Calculated properties

DFT (r2SCAN) run on HfNbO₈TaZr (Cmm2), uniaxial [100] strain of +2% finished: lattice constant a = 6.994 Å, lattice constant b = 6.886 Å, lattice constant c = 6.208 Å, density = 7.460 g/cm³, mean distance to the nearest neighbour = 2.037 Å, shortest distance from Ta to its first shell of neighbours = 2.010 Å